Computed values

Task: estimate the r2SCAN result for FePd [P4/nmm].
Answer: average QTAIM atomic volume of Fe 11.3 Å^3 and average QTAIM atomic volume of Pd 16.1 Å^3